First-principles data

Task: estimate the r2SCAN result for Cl in place of Si at the coincidence-lattice heterointerface of C54 TiSi2(001) and N-terminated TiN(111) (substituting on the most open Si site, one solute atom per 1.38 nm², matched at 7:19 surface cells, rotated by 4.2°, TiN strained by -3.1% and -3.6%, with a the shortest axis and c the longest) (remark: not checked against measurements; an idealized interface, with no sites tried inside the TiN; may depend strongly on the coverage).
Answer: energy of the segregated solute minus that of the solute on a substitutional site in bulk TiSi2 -0.92 eV

Q: What does r2SCAN+rVV10 give for Ru-for-Si substitutional defect at the coincidence heterointerface between C54 TiSi2(001) and two stacked graphene sheets (one solute atom every 0.59 nm², surface cells coinciding 1:4, rotation angle 0.1°, graphene strained -2.8%/-3.4%, a-shortest, c-longest axis setting) (remark: not checked against measurements; an idealized interface, with no sites tried inside the graphene)?
A: The minimum segregation energy over all sites, relative to a substitutional site in bulk TiSi2 (negative if bound) is -2.60 eV.

Q: What does r2SCAN give for Ta replacing Ti at the (131) twin boundary in C54-phase TiSi2 (on the Ti site 3.2 Å from the boundary plane, 1 solute atom per 0.73 nm², a < b < c setting) (remark: not checked against measurements)?
A: The energy of the segregated solute minus that of the solute on a substitutional site in bulk TiSi2 is 0.09 eV.

Q: What does RPBE give for W substituting for Si at the coincidence interface of C54 TiSi2(001) with Si-terminated 3C-SiC(111) (one solute atom per 0.59 nm², matched at 3:7 surface cells, rotated by 10.7°, SiC strained by 1.6% and 1%, with a the shortest axis and c the longest) (remark: not checked against measurements; an idealized interface, with no sites tried inside the SiC)?
A: The minimum segregation energy over all sites, relative to a substitutional site in bulk TiSi2 (negative if bound) is -2.55 eV.

Q: What does r2SCAN give for Ru substituting for Si at the coincidence interface of C54 TiSi2(001) with bcc Ta(110) (substituting for Si 2.3 Å from the interface plane, one solute atom per 1.18 nm², matched at 6:15 surface cells, rotated by 10.7°, Ta strained by 1.6% and 0.2%, with a the shortest axis and c the longest) (remark: not checked against measurements; an idealized interface, with no sites tried inside the Ta; the solute relaxes over 1 Å off that site)?
A: The energy of the segregated solute minus that of the solute on a substitutional site in bulk TiSi2 is -2.04 eV.